compound & space group & theory & result \\
\hline
LuTc4Ge2 & Cmmm & DFT (r2SCAN) & number of electrons in occupied 4s states per Ge atom 1.3; germanium 4s band centre (filled states only, Fermi level at zero) -9.35 eV; number of electrons in occupied 4p states per Ge atom 3.0; germanium 4p band centre (filled states only, Fermi level at zero) -3.48 eV \\
Rb2ThF7 & C2/c & DFT (r2SCAN) & number of electrons in occupied 2p states per F atom 5.5; occupied F 2p band center relative to the valence band maximum -1.26 eV \\
FrAcF4 & P4/mmm & DFT (r2SCAN) & number of electrons in occupied 6d states per Ac atom 0.8; occupied Ac 6d band center relative to the valence band maximum -1.55 eV; number of electrons in occupied 5f states per Ac atom 0.4; occupied Ac 5f band center relative to the valence band maximum -1.02 eV; number of electrons in occupied 2p states per F atom 5.6; occupied F 2p band center relative to the valence band maximum -0.88 eV \\
Zr5Mn4Zn & P4/mmm & DFT (r2SCAN) & number of electrons in occupied 4d states per Zr atom 3.4; zirconium 4d band centre (filled states only, Fermi level at zero) -1.64 eV; number of electrons in occupied 3d states per Mn atom 5.6; manganese 3d band centre (filled states only, Fermi level at zero) -2.62 eV; number of electrons in occupied 3d states per Zn atom 9.9; zinc 3d band centre (filled states only, Fermi level at zero) -7.14 eV \\
LaMoPO & P4/nmm & DFT (r2SCAN) & number of electrons in occupied 3p states per P atom 3.6; phosphorus 3p band centre (filled states only, Fermi level at zero) -3.70 eV; number of electrons in occupied 2p states per O atom 4.6; oxygen 2p band centre (filled states only, Fermi level at zero) -3.82 eV \\
ScNiRuZn & F-43m & DFT (r2SCAN) & number of electrons in occupied 3d states per Zn atom 9.9; zinc 3d band centre (filled states only, Fermi level at zero) -6.77 eV \\
RbLiMnBr4 & P21/m & r²SCAN+U+rVV10 & number of electrons in occupied 4p states per Rb atom 6.0; occupied Rb 4p band center relative to the valence band maximum -9.73 eV; number of electrons in occupied 3d states per Mn atom 5.2; occupied Mn 3d band center relative to the valence band maximum -3.10 eV; number of electrons in occupied 4p states per Br atom 5.7; occupied Br 4p band center relative to the valence band maximum -1.69 eV \\
Tl3Pr2AcS6 & C2/m & r²SCAN+rVV10 & number of electrons in occupied 6s states per Tl atom 1.9; occupied Tl 6s band center relative to the valence band maximum -4.32 eV; number of electrons in occupied 6p states per Tl atom 0.9; number of electrons in occupied 5d states per Pr atom 1.8; number of electrons in occupied 6d states per Ac atom 1.8; number of electrons in occupied 5f states per Ac atom 0.5 \\
Ta3W2Mo3 & Immm & DFT (r2SCAN) & number of electrons in occupied 5d states per Ta atom 3.9; tantalum 5d band centre (filled states only, Fermi level at zero) -2.22 eV; number of electrons in occupied 5d states per W atom 4.9; tungsten 5d band centre (filled states only, Fermi level at zero) -2.54 eV; number of electrons in occupied 4d states per Mo atom 5.3; molybdenum 4d band centre (filled states only, Fermi level at zero) -2.15 eV \\
TaCrCo & Amm2 & DFT (r2SCAN) & number of electrons in occupied 5d states per Ta atom 4.0; tantalum 5d band centre (filled states only, Fermi level at zero) -2.52 eV; number of electrons in occupied 3d states per Cr atom 5.2; chromium 3d band centre (filled states only, Fermi level at zero) -2.13 eV; number of electrons in occupied 3d states per Co atom 7.7; cobalt 3d band centre (filled states only, Fermi level at zero) -2.58 eV \\
Tb2PtAl6Si4 & R-3m & DFT (r2SCAN) & number of electrons in occupied 3p states per Si atom 3.2; silicon 3p band centre (filled states only, Fermi level at zero) -3.30 eV \\
LaFeGe2 & Cmmm & DFT (r2SCAN) & number of electrons in occupied 5d states per La atom 2.2; lanthanum 5d band centre (filled states only, Fermi level at zero) -2.73 eV; number of electrons in occupied 4f states per La atom 0.2; lanthanum 4f band centre (filled states only, Fermi level at zero) -1.69 eV; number of electrons in occupied 3d states per Fe atom 6.8; iron 3d band centre (filled states only, Fermi level at zero) -2.71 eV \\
Y4Ag2AuAl & R-3m & DFT (r2SCAN) & number of electrons in occupied 4d states per Y atom 2.1; yttrium 4d band centre (filled states only, Fermi level at zero) -2.11 eV; number of electrons in occupied 4d states per Ag atom 9.7; silver 4d band centre (filled states only, Fermi level at zero) -5.23 eV; number of electrons in occupied 5d states per Au atom 9.5; gold 5d band centre (filled states only, Fermi level at zero) -5.11 eV \\
NdRu2Ge2 & I4/mmm & DFT (r2SCAN) & number of electrons in occupied 5d states per Nd atom 2.0; neodymium 5d band centre (filled states only, Fermi level at zero) -2.56 eV; number of electrons in occupied 4d states per Ru atom 7.5; ruthenium 4d band centre (filled states only, Fermi level at zero) -2.20 eV; number of electrons in occupied 4s states per Ge atom 1.3; germanium 4s band centre (filled states only, Fermi level at zero) -9.22 eV \\
BaGaF5 & P212121 & DFT (r2SCAN) & number of electrons in occupied 2p states per F atom 5.7; occupied F 2p band center relative to the valence band maximum -1.25 eV \\
Ni3IrGa & P21/c & DFT (r2SCAN) & number of electrons in occupied 4p states per Ga atom 2.5; gallium 4p band centre (filled states only, Fermi level at zero) -4.59 eV \\